Calculated properties

Task: estimate the r2SCAN+rVV10 result for SnCl4 adsorbed on hydroxylated monoclinic HfO2(-111), with 2.3 terminal OH and 2.3 bridging OH per nm² (coverage 0.76 per nm², intact) (remark: a bond of the surface opens).
Answer: closest bonding distance of adsorbate Cl to surface Hf 2.64 Å, closest bonding distance of adsorbate Sn to surface O 1.99 Å and largest change in Sn–Cl bond distance upon adsorption 0.279 Å

Task: estimate the rev-vdW-DF2 result for SiHCl2 on Si-terminated HfSi(210) (b < c < a setting).
Answer: shortest interfacial Cl–Hf bond, adsorbate Cl to surface Hf 2.62 Å, shortest interfacial Si–Hf bond, adsorbate Si to surface Hf 2.62 Å, longest Cl–Si bond in the adsorbed species 2.31 Å and adsorbate Si–H bond length 1.51 Å